DFT results

At the r2SCAN level, monoclinic ordered Ge0.5Si0.5O2 in P2_1/c shows a mass density of 5.742 g/cc, a mean distance to the closest neighbouring atom of 1.811 Å, a unit-cell edge length a of 4.572 Å, a b-axis lattice constant of 4.558 Å, a lattice constant c of 4.575 Å and an angle β between the conventional lattice vectors a and c of 92.09 °.

At the r2SCAN level, orthorhombic Sr2OBr2 in Cmmm shows a mass density of 4.361 g/cc, a mean distance to the closest neighbouring atom of 2.795 Å, a unit-cell edge length a of 5.500 Å, a b-axis lattice constant of 13.62 Å, a lattice constant c of 3.568 Å and an avg. NN distance at the Br site (12 neighbors) of 3.458 Å.

According to PBE+D3(BJ), trigonal MoSSe in P-3m1 (P-3m1 order with 10% unlike pairs) has a mass density of 6.200 g/cc and a mean distance to the closest neighbouring atom of 2.444 Å.

At the r2SCAN level, Zn7S4Se3 in R3m shows a mass density of 4.676 g/cc, a mean distance to the closest neighbouring atom of 2.361 Å, a unit-cell edge length a of 3.893 Å, a lattice constant c of 66.78 Å and an avg. NN distance at the Zn site (4 neighbors) of 2.385 Å.

According to PBE, GeSn2N4 in P21/m has a mass density of 5.565 g/cc, a mean distance to the closest neighbouring atom of 1.942 Å, a unit-cell edge length a of 8.621 Å, a b-axis lattice constant of 3.342 Å, a lattice constant c of 8.691 Å and an angle β between the conventional lattice vectors a and c of 119.3 °.

At the rev-vdW-DF2 level, orthorhombic AlBAs2 in Pmma shows a mass density of 3.609 g/cc, a mean distance to the closest neighbouring atom of 2.068 Å, a unit-cell edge length a of 7.104 Å, a b-axis lattice constant of 3.655 Å, a lattice constant c of 6.650 Å and an As-site bond distance averaged over the first neighbor shell of 2.016 Å.

At the PBE level, alpha-AlF3 in R-3c shows a mass density of 3.004 g/cc, a mean distance to the closest neighbouring atom of 1.823 Å, a lattice constant c of 12.61 Å and a shortest Al nearest-neighbor distance of 1.823 Å. Experiment gives AlF3 (R-3c) a density of 3.07 g/cm³ (288 to 298 K) and a = 4.92, c = 12.48 Å (D0_14).

According to PBEsol, orthorhombic FeCo2Pd in Pmmm has a mass density of 9.833 g/cc, a mean distance to the closest neighbouring atom of 2.454 Å, a unit-cell edge length a of 2.603 Å, a b-axis lattice constant of 3.476 Å, a lattice constant c of 5.230 Å and an avg. NN distance at the Pd site (12 neighbors) of 2.602 Å.

According to PBEsol, FeSbI in Pmn21 has a mass density of 7.954 g/cc, a mean distance to the closest neighbouring atom of 2.516 Å, a unit-cell edge length a of 3.806 Å, a b-axis lattice constant of 5.409 Å, a lattice constant c of 6.176 Å and an avg. NN distance at the Sb site (3 neighbors) of 2.505 Å.

According to PBE, cubic ordered Mg0.25Zn0.75O in P-43m (+3% uniaxial strain along [001]) has a mass density of 4.768 g/cc, a mean distance to the closest neighbouring atom of 1.996 Å, a distance from zinc to the closest atom in its first coordination shell of 2.010 Å, a longest Zn bond length in the first coordination shell of 2.010 Å and a mean ε_trans of -1.251 %.

At the PBEsol level, orthorhombic ordered Sn0.75Ge0.25O2 in Cmmm shows a mass density of 6.708 g/cc and a mean distance to the closest neighbouring atom of 1.974 Å.

According to PBEsol, monoclinic Cu6SeTe5 in Cm has a mass density of 6.642 g/cc, a mean distance to the closest neighbouring atom of 2.494 Å, a unit-cell edge length a of 7.449 Å, a b-axis lattice constant of 4.078 Å, a lattice constant c of 18.08 Å and an angle β between the conventional lattice vectors a and c of 91.14 °.

According to PBEsol, rhombohedral YAl3O6 in R3 has a mass density of 4.587 g/cc, a mean distance to the closest neighbouring atom of 1.907 Å, a unit-cell edge length a of 5.027 Å, a lattice constant c of 13.19 Å and an avg. NN distance at the Y site (6 neighbors) of 2.294 Å.

At the PBEsol level, CoPd2Pt in P2/m shows a mass density of 14.03 g/cc, a mean distance to the closest neighbouring atom of 2.688 Å, a unit-cell edge length a of 4.647 Å, a b-axis lattice constant of 2.702 Å, a lattice constant c of 4.663 Å and an angle β between the conventional lattice vectors a and c of 109.3 °.

According to PBE+D3(BJ), trigonal WSn2ReS8 in P3m1 has a mass density of 6.117 g/cc, a mean distance to the closest neighbouring atom of 2.495 Å, a unit-cell edge length a of 3.385 Å, a lattice constant c of 23.64 Å and an avg. NN distance at the Sn site (6 neighbors) of 2.553 Å.

At the PBE level, cubic LuYCo4 in F-43m (+2% uniaxial strain along [110]) shows a mass density of 9.170 g/cc, a mean distance to the closest neighbouring atom of 2.638 Å, a distance from yttrium to the closest atom in its first coordination shell of 2.916 Å, a longest Y bond length in the first coordination shell of 3.098 Å and a mean ε_trans of -0.740 %.

At the rVV10 level, ScB5N6 in P-6m2 shows a mass density of 2.481 g/cc, a mean distance to the closest neighbouring atom of 1.596 Å, a unit-cell edge length a of 2.765 Å, a lattice constant c of 18.51 Å and an avg. NN distance at the Sc site (3 neighbors) of 1.596 Å.

According to PBE, Al8P5As3 in Pm has a mass density of 2.833 g/cc, a mean distance to the closest neighbouring atom of 2.399 Å, a unit-cell edge length a of 6.474 Å, a b-axis lattice constant of 7.893 Å, a lattice constant c of 6.830 Å and an angle β between the conventional lattice vectors a and c of 90.00 °.

According to PBE+D3(BJ), 3R-TaS2 has a mass density of 7.249 g/cc, a mean distance to the closest neighbouring atom of 2.466 Å, a unit-cell edge length a of 3.300 Å, a lattice constant c of 17.86 Å and an avg. NN distance at the Ta site (6 neighbors) of 2.467 Å. When TaS2 (R3m) is measured, a = 3.32, c = 17.9 Å (3R). When TaS2 (phase not stated) is measured, the density is 6.86 g/cm³.

At the PBE level, rock-salt LaAs (-1.2% biaxial strain in the (001) plane) shows a mass density of 6.104 g/cc, a mean distance to the closest neighbouring atom of 3.059 Å, a distance from arsenic to the closest atom in its first coordination shell of 3.059 Å, a longest As bond length in the first coordination shell of 3.108 Å and an out-of-plane strain ε_⊥ for the (001) orientation of 0.374 %.

According to PBE, monoclinic SnO2 in C2 has a mass density of 2.998 g/cc, a mean distance to the closest neighbouring atom of 1.965 Å, a unit-cell edge length a of 8.797 Å, a b-axis lattice constant of 14.27 Å, a lattice constant c of 5.815 Å and an angle β between the conventional lattice vectors a and c of 113.8 °. Measurements on SnO2 (cassiterite, P42/mnm) find a density of 6.992 g/cm³ (299 K, X-ray diffraction).

At the PBE level, AuHgGe8 in C222 shows a mass density of 7.935 g/cc, a mean distance to the closest neighbouring atom of 2.657 Å, a unit-cell edge length a of 6.094 Å, a b-axis lattice constant of 11.14 Å, a lattice constant c of 6.033 Å and an avg. NN distance at the Ge site (4 neighbors) of 2.727 Å.

At the r2SCAN level, cubic KCdF3 in Pm-3m (remark: doubtful) shows a mass density of 4.069 g/cc.

At the PBE level, Zr2InC MAX phase shows a mass density of 6.927 g/cc, a mean distance to the closest neighbouring atom of 2.527 Å, a unit-cell edge length a of 3.366 Å, a lattice constant c of 15.11 Å and an avg. NN distance at the Zr site (3 neighbors) of 2.303 Å. In the lab, Zr2InC (P63/mmc) shows a density of 7.1 g/cm³ (theoretical density from lattice parameters) and a = 3.34, c = 14.91 Å (MAX phase).

At the LDA level, CrWMo2O12 in Imm2 shows a mass density of 4.877 g/cc, a mean distance to the closest neighbouring atom of 1.760 Å, a unit-cell edge length a of 7.305 Å, a b-axis lattice constant of 7.337 Å, a lattice constant c of 7.874 Å and an avg. NN distance at the Cr site (6 neighbors) of 1.830 Å.

At the PBE level, siderite (FeCO3) (remark: not the ground state) shows a mass density of 3.891 g/cc, a mean distance to the closest neighbouring atom of 1.469 Å, a unit-cell edge length a of 4.721 Å, a lattice constant c of 15.37 Å and an avg. NN distance at the Fe site (6 neighbors) of 2.151 Å. In experiments on it, the density is 3.85 g/cm³ (siderite, specific gravity of mineral) and a = 4.691, c = 15.379 Å (calcite type).

According to PBE, CuBiO2 in R-3m has a mass density of 9.287 g/cc, a mean distance to the closest neighbouring atom of 2.379 Å, a unit-cell edge length a of 3.571 Å, a lattice constant c of 14.79 Å and an avg. NN distance at the Cu site (6 neighbors) of 2.354 Å.

According to PBEsol, Ga2PAs in Ima2 has a mass density of 4.773 g/cc, a mean distance to the closest neighbouring atom of 2.381 Å, a unit-cell edge length a of 7.845 Å, a b-axis lattice constant of 7.846 Å and a lattice constant c of 11.09 Å.

According to r2SCAN, trigonal PbGeSi2O8 in P3m1 has a mass density of 3.045 g/cc, a mean distance to the closest neighbouring atom of 1.657 Å, a unit-cell edge length a of 5.561 Å, a lattice constant c of 9.447 Å and an avg. NN distance at the Pb site (4 neighbors) of 1.981 Å.

At the PBE level, SiZrO4 in P21 shows a mass density of 4.943 g/cc, a mean distance to the closest neighbouring atom of 1.796 Å, a unit-cell edge length a of 5.045 Å, a b-axis lattice constant of 4.840 Å, a lattice constant c of 5.085 Å and an angle β between the conventional lattice vectors a and c of 97.34 °. When SiZrO4 (zircon (high), I41/amd) is measured, the density is 4.68 g/cm³.

At the PBEsol level, NaTl-type LiGa shows a mass density of 4.371 g/cc.

At the PBE level, trigonal Ta2C in P-31m shows a mass density of 14.82 g/cc, a mean distance to the closest neighbouring atom of 2.187 Å, a unit-cell edge length a of 5.423 Å, a lattice constant c of 4.933 Å and an avg. NN distance at the Ta site (3 neighbors) of 2.190 Å. In the lab, Ta2C (phase not stated) shows a density of 15.1 g/cm³ (298 K, specific gravity relative to water).